{"formula": "CsSn", "sg": "P-43n, #218", "case": "temperature: 300 K", "xc": "r²SCAN", "frequency at which the normalised accumulated lattice thermal conductivity for 100 nm crystallites reaches 50% [cm^-1]": 12, "frequency at which the normalised accumulated lattice thermal conductivity for 100 nm crystallites reaches 90% [cm^-1]": 28}
{"formula": "ZnWN2", "sg": "P63/mmc", "case": "at 600 K", "xc": "r²SCAN", "frequency at which the normalised accumulated lattice thermal conductivity for 100 nm crystallites reaches 50% [cm^-1]": 152, "frequency at which the normalised accumulated lattice thermal conductivity for 100 nm crystallites reaches 90% [cm^-1]": 246}
{"formula": "AsPO4", "sg": "Pnma, #62", "case": "temperature: 300 K", "xc": "r²SCAN+rVV10", "frequency at which the normalised accumulated lattice thermal conductivity for 100 nm crystallites reaches 50% [cm^-1]": 73, "frequency at which the normalised accumulated lattice thermal conductivity for 100 nm crystallites reaches 90% [cm^-1]": 302}
{"formula": "SrAg2P4O12", "sg": "P4/nbm, #125", "case": "temperature: 300 K", "xc": "r²SCAN", "frequency at which the normalised accumulated lattice thermal conductivity for 100 nm crystallites reaches 50% [cm^-1]": 85, "frequency at which the normalised accumulated lattice thermal conductivity for 100 nm crystallites reaches 90% [cm^-1]": 495}
{"formula": "BaSm2PdO5", "sg": "P4/mbm, #127", "case": "temperature: 300 K", "xc": "r²SCAN", "frequency at which the normalised accumulated lattice thermal conductivity for 100 nm crystallites reaches 50% [cm^-1]": 81, "frequency at which the normalised accumulated lattice thermal conductivity for 100 nm crystallites reaches 90% [cm^-1]": 321}
{"formula": "CdZnTe2", "sg": "Cm", "case": "at 300 K", "xc": "r²SCAN+rVV10", "frequency at which the normalised accumulated lattice thermal conductivity for 100 nm crystallites reaches 50% [cm^-1]": 40, "frequency at which the normalised accumulated lattice thermal conductivity for 100 nm crystallites reaches 90% [cm^-1]": 90}
{"formula": "Gd6WO12", "sg": "R-3", "case": "at 300 K", "xc": "r²SCAN", "frequency at which the normalised accumulated lattice thermal conductivity for 100 nm crystallites reaches 50% [cm^-1]": 60, "frequency at which the normalised accumulated lattice thermal conductivity for 100 nm crystallites reaches 90% [cm^-1]": 218}
{"formula": "Ta3Ge", "sg": "P4_2/n, #86", "case": "temperature: 600 K", "xc": "r²SCAN", "frequency at which the normalised accumulated lattice thermal conductivity for 100 nm crystallites reaches 50% [cm^-1]": 58, "frequency at which the normalised accumulated lattice thermal conductivity for 100 nm crystallites reaches 90% [cm^-1]": 110}
{"formula": "MnInCrO4", "sg": "Imma", "case": "at 600 K", "xc": "r²SCAN+U", "frequency at which the normalised accumulated lattice thermal conductivity for 100 nm crystallites reaches 50% [cm^-1]": 80, "frequency at which the normalised accumulated lattice thermal conductivity for 100 nm crystallites reaches 90% [cm^-1]": 246}
{"formula": "DyMnO3", "sg": "Pnma", "case": "at 600 K", "xc": "r²SCAN+U", "frequency at which the normalised accumulated lattice thermal conductivity for 100 nm crystallites reaches 50% [cm^-1]": 77, "frequency at which the normalised accumulated lattice thermal conductivity for 100 nm crystallites reaches 90% [cm^-1]": 442}
{"formula": "GeO", "sg": "Pca2_1, #29", "case": "temperature: 300 K", "xc": "r²SCAN+rVV10", "frequency at which the normalised accumulated lattice thermal conductivity for 100 nm crystallites reaches 50% [cm^-1]": 62, "frequency at which the normalised accumulated lattice thermal conductivity for 100 nm crystallites reaches 90% [cm^-1]": 141}
{"formula": "MgGaMoO4", "sg": "Imma, #74", "case": "temperature: 300 K", "xc": "r²SCAN+U", "frequency at which the normalised accumulated lattice thermal conductivity for 100 nm crystallites reaches 50% [cm^-1]": 117, "frequency at which the normalised accumulated lattice thermal conductivity for 100 nm crystallites reaches 90% [cm^-1]": 245}
{"formula": "Ir3Si4", "sg": "Pnma", "case": "at 300 K", "xc": "r²SCAN", "frequency at which the normalised accumulated lattice thermal conductivity for 100 nm crystallites reaches 50% [cm^-1]": 79, "frequency at which the normalised accumulated lattice thermal conductivity for 100 nm crystallites reaches 90% [cm^-1]": 150}
{"formula": "MgMn(SeO4)2", "sg": "I-4m2, #119", "case": "temperature: 300 K", "xc": "r²SCAN+U", "frequency at which the normalised accumulated lattice thermal conductivity for 100 nm crystallites reaches 50% [cm^-1]": 92, "frequency at which the normalised accumulated lattice thermal conductivity for 100 nm crystallites reaches 90% [cm^-1]": 287}
{"formula": "Nb2Ir2InSb", "sg": "I-42d, #122", "case": "temperature: 300 K", "xc": "r²SCAN", "frequency at which the normalised accumulated lattice thermal conductivity for 100 nm crystallites reaches 50% [cm^-1]": 82, "frequency at which the normalised accumulated lattice thermal conductivity for 100 nm crystallites reaches 90% [cm^-1]": 178}
{"formula": "NiTa2Te2O10", "sg": "P-1", "case": "at 600 K", "xc": "r²SCAN+U", "frequency at which the normalised accumulated lattice thermal conductivity for 100 nm crystallites reaches 50% [cm^-1]": 63, "frequency at which the normalised accumulated lattice thermal conductivity for 100 nm crystallites reaches 90% [cm^-1]": 377}
{"formula": "Li6MoN4", "sg": "P4_2/nmc, #137", "case": "temperature: 600 K", "xc": "r²SCAN", "frequency at which the normalised accumulated lattice thermal conductivity for 100 nm crystallites reaches 50% [cm^-1]": 112, "frequency at which the normalised accumulated lattice thermal conductivity for 100 nm crystallites reaches 90% [cm^-1]": 395}
{"formula": "BaSrCa2Sb2O", "sg": "I4mm, #107", "case": "temperature: 300 K", "xc": "r²SCAN+rVV10", "frequency at which the normalised accumulated lattice thermal conductivity for 100 nm crystallites reaches 50% [cm^-1]": 63, "frequency at which the normalised accumulated lattice thermal conductivity for 100 nm crystallites reaches 90% [cm^-1]": 186}
{"formula": "CaWO4", "sg": "P2/c, #13", "case": "temperature: 600 K", "xc": "r²SCAN", "frequency at which the normalised accumulated lattice thermal conductivity for 100 nm crystallites reaches 50% [cm^-1]": 81, "frequency at which the normalised accumulated lattice thermal conductivity for 100 nm crystallites reaches 90% [cm^-1]": 655}
{"formula": "ZnIn2TeS3", "sg": "P2/m, #10", "case": "temperature: 600 K", "xc": "r²SCAN+rVV10", "frequency at which the normalised accumulated lattice thermal conductivity for 100 nm crystallites reaches 50% [cm^-1]": 40, "frequency at which the normalised accumulated lattice thermal conductivity for 100 nm crystallites reaches 90% [cm^-1]": 88}
{"formula": "AgAl3As2Se2", "sg": "P-4m2, #115", "case": "temperature: 300 K", "xc": "r²SCAN", "frequency at which the normalised accumulated lattice thermal conductivity for 100 nm crystallites reaches 50% [cm^-1]": 90, "frequency at which the normalised accumulated lattice thermal conductivity for 100 nm crystallites reaches 90% [cm^-1]": 352}
{"formula": "CuPS4", "sg": "C2/c, #15", "case": "temperature: 300 K", "xc": "r²SCAN+rVV10", "frequency at which the normalised accumulated lattice thermal conductivity for 100 nm crystallites reaches 50% [cm^-1]": 89, "frequency at which the normalised accumulated lattice thermal conductivity for 100 nm crystallites reaches 90% [cm^-1]": 221}
{"formula": "HfZrON2", "sg": "I4mm, #107", "case": "temperature: 300 K", "xc": "r²SCAN", "frequency at which the normalised accumulated lattice thermal conductivity for 100 nm crystallites reaches 50% [cm^-1]": 87, "frequency at which the normalised accumulated lattice thermal conductivity for 100 nm crystallites reaches 90% [cm^-1]": 446}
{"formula": "AgAuF4", "sg": "I4/mcm, #140", "case": "temperature: 300 K", "xc": "r²SCAN", "frequency at which the normalised accumulated lattice thermal conductivity for 100 nm crystallites reaches 50% [cm^-1]": 40, "frequency at which the normalised accumulated lattice thermal conductivity for 100 nm crystallites reaches 90% [cm^-1]": 141}
{"formula": "K6Si2O7", "sg": "P2_1/c, #14", "case": "temperature: 300 K", "xc": "r²SCAN", "frequency at which the normalised accumulated lattice thermal conductivity for 100 nm crystallites reaches 50% [cm^-1]": 56, "frequency at which the normalised accumulated lattice thermal conductivity for 100 nm crystallites reaches 90% [cm^-1]": 223}
{"formula": "BeZnSn2As4", "sg": "I-42m, #121", "case": "temperature: 600 K", "xc": "r²SCAN", "frequency at which the normalised accumulated lattice thermal conductivity for 100 nm crystallites reaches 50% [cm^-1]": 62, "frequency at which the normalised accumulated lattice thermal conductivity for 100 nm crystallites reaches 90% [cm^-1]": 123}
{"formula": "K3Ba2US6", "sg": "C2/m, #12", "case": "temperature: 600 K", "xc": "r²SCAN+rVV10", "frequency at which the normalised accumulated lattice thermal conductivity for 100 nm crystallites reaches 50% [cm^-1]": 41, "frequency at which the normalised accumulated lattice thermal conductivity for 100 nm crystallites reaches 90% [cm^-1]": 226}
{"formula": "wurtzite-stannite Cu2HgSiSe4", "case": "temperature: 300 K", "xc": "r²SCAN", "frequency at which the normalised accumulated lattice thermal conductivity for 100 nm crystallites reaches 50% [cm^-1]": 29, "frequency at which the normalised accumulated lattice thermal conductivity for 100 nm crystallites reaches 90% [cm^-1]": 102}
{"formula": "Na2WO4", "sg": "Fd-3m, #227", "case": "temperature: 300 K", "xc": "r²SCAN", "frequency at which the normalised accumulated lattice thermal conductivity for 100 nm crystallites reaches 50% [cm^-1]": 62, "frequency at which the normalised accumulated lattice thermal conductivity for 100 nm crystallites reaches 90% [cm^-1]": 338}
{"formula": "Ca2GeS4", "sg": "Pnma, #62", "case": "temperature: 600 K", "xc": "r²SCAN+rVV10", "frequency at which the normalised accumulated lattice thermal conductivity for 100 nm crystallites reaches 50% [cm^-1]": 54, "frequency at which the normalised accumulated lattice thermal conductivity for 100 nm crystallites reaches 90% [cm^-1]": 144}
{"formula": "Ce3MgAlS7", "sg": "P6_3, #173", "case": "temperature: 600 K", "xc": "r²SCAN", "frequency at which the normalised accumulated lattice thermal conductivity for 100 nm crystallites reaches 50% [cm^-1]": 40, "frequency at which the normalised accumulated lattice thermal conductivity for 100 nm crystallites reaches 90% [cm^-1]": 164}
{"formula": "Ba3CaPdO6", "sg": "R-3c, #167", "case": "temperature: 600 K", "xc": "r²SCAN", "frequency at which the normalised accumulated lattice thermal conductivity for 100 nm crystallites reaches 50% [cm^-1]": 67, "frequency at which the normalised accumulated lattice thermal conductivity for 100 nm crystallites reaches 90% [cm^-1]": 222}